F on O's site next to Ge on Al's site in α-Al2O3 (space group R-3c) was studied in HSE06, where its binding energy (positive if they attract) (F_O(+1) + Ge_Al(+1) → F_O–Ge_Al(+2)) equals -0.63 eV and its binding energy (positive if they attract) (F_O(+1) + Ge_Al(-1) → F_O–Ge_Al(0)) equals 1.37 eV. A Na atom occupying a Ca lattice site next to a Na atom occupying a Ca lattice site in cubic CaF2 was studied in r²SCAN, where its binding energy (positive if they attract) (Na_Ca(0) + Na_Ca(0) → Na_Ca–Na_Ca(0)) equals 0.17 eV, its binding energy (positive if they attract) (Na_Ca(-1) + Na_Ca(0) → Na_Ca–Na_Ca(-1)) equals 0.23 eV and its binding energy (positive if they attract) (Na_Ca(-1) + Na_Ca(-1) → Na_Ca–Na_Ca(-2)) equals -0.53 eV. A vacancy of S next to interstitial H in zinc-blende ZnS (space group F-43m) was studied in HSE06, where its binding energy (positive if they attract) (Fermi level at the valence band's top) equals -0.69 eV, its binding energy (positive if they attract) (Fermi level at mid-gap) equals 2.06 eV, its binding energy (positive if they attract) (Fermi level at the conduction band's bottom) equals 0.89 eV and its binding energy (positive if they attract) (between neutral defects) equals 1.89 eV. Within PBE0, a W atom occupying a Hf lattice site next to an Y atom occupying a Hf lattice site in ordered Hf0.5Zr0.5O2 (space group Pc) (ordered alloy) (remark: some electrons of W_Hf–Y_Hf(-5) may be the host's own; W_Hf–Y_Hf(-5) may not be converged; some electrons of W_Hf(-4) may be the host's own) is found to have a binding energy (positive if they attract) (W_Hf(-4) + Y_Hf(-1) → W_Hf–Y_Hf(-5)) of -0.30 eV. F on O's site next to Si on Hf's site in HfO2 (space group Pca21) was studied in PBE0 (remark: some electrons of F_O–Si_Hf(-2) may be the host's own), where its binding energy (positive if they attract) (F_O(0) + Si_Hf(-2) → F_O–Si_Hf(-2)) equals 1.14 eV. A Ga atom occupying a Si lattice site next to a C interstitial in 4H-SiC (space group P63mc) was studied in HSE06, where its binding energy (positive if they attract) (Ga_Si(-1) + C_i(+2) → Ga_Si–C_i(+1)) equals 1.44 eV, its binding energy (positive if they attract) (Ga_Si(-1) + C_i(+1) → Ga_Si–C_i(0)) equals 0.86 eV and its binding energy (positive if they attract) (Ga_Si(-1) + C_i(0) → Ga_Si–C_i(-1)) equals 0.38 eV. A P atom occupying a Te lattice site next to a vacancy on the Zn sublattice in ZnTe was studied in HSE06 (remark: the host may rearrange around P_Te–v_Zn(+1); P_Te–v_Zn can rearrange into a lower defect), where its binding energy (positive if they attract) (Fermi level at the valence band's top) equals 1.07 eV. C on Si's site next to interstitial Cl in diamond cubic Si (space group Fd-3m) was studied in HSE06, where its binding energy (positive if they attract) (C_Si(0) + Cl_i(+1) → C_Si–Cl_i(+1)) equals 0.40 eV and its binding energy (positive if they attract) (C_Si(0) + Cl_i(0) + e⁻ → C_Si–Cl_i(-1)) equals 0.56 eV. Within HSE06, an O atom occupying a S lattice site next to an O atom occupying a S lattice site in molybdenite (MoS2) (space group P63/mmc) is found to have a binding energy (positive if they attract) (O_S(0) + O_S(0) → O_S–O_S(0)) of 0.23 eV. A S atom occupying an O lattice site next to the H interstitial in beta-Ga2O3 (space group C2/m) was studied in PBE0 (remark: S_O–H_i(+5) may not be converged; the host may rearrange around S_O–H_i(+5); S_O(+4) may not be converged; the host may rearrange around S_O(+4)), where its binding energy (positive if they attract) (S_O(+4) + H_i(+1) → S_O–H_i(+5)) equals -0.99 eV. Within HSE06, a N atom occupying an O lattice site next to a N atom occupying an O lattice site in hexagonal La2O3 (space group P-3m1) (remark: N_O–N_O(+4) may not be converged; the host may rearrange around N_O(+2); a level of N_O–N_O may be missing) is found to have a binding energy (positive if they attract) (N_O(+2) + N_O(+2) → N_O–N_O(+4)) of 3.74 eV. Sn on In's site next to Sn on In's site in InGaZnO4 (space group P2/m) (an ordered alloy) was studied in PBE0, where its binding energy (positive if they attract) (Sn_In(+1) + Sn_In(+1) → Sn_In–Sn_In(+2)) equals -0.44 eV. Within HSE06, a C atom occupying a Si lattice site next to an O atom occupying a N lattice site in β-Si3N4 (remark: the host may rearrange around O_N(0)) is found to have a binding energy (positive if they attract) (between neutral defects) of 2.67 eV. Zr on Si's site next to interstitial F in alpha-quartz SiO2 (space group P3221) was studied in HSE06 (remark: Zr_Si–F_i can rearrange into a lower defect; F_i can rearrange into a lower defect), where its binding energy (positive if they attract) (Zr_Si(0) + F_i(0) → Zr_Si–F_i(0)) equals 0.81 eV and its binding energy (positive if they attract) (Zr_Si(0) + F_i(-1) → Zr_Si–F_i(-1)) equals 0.92 eV. A Cd atom occupying a Ga lattice site next to a Te atom occupying a P lattice site in GaP was studied in HSE06, where its binding energy (positive if they attract) (Fermi level at the valence band's top) equals 0.49 eV, its binding energy (positive if they attract) (Fermi level at mid-gap) equals 0.49 eV, its binding energy (positive if they attract) (Fermi level at the conduction band's bottom) equals 0.49 eV and its binding energy (positive if they attract) (between neutral defects) equals 2.73 eV. A tungsten divacancy in 2H-WSe2 was studied in r²SCAN (remark: v_W–v_W(-3) may not be converged), where its binding energy (positive if they attract) (v_W(-2) + v_W(-1) → v_W–v_W(-3)) equals 1.32 eV.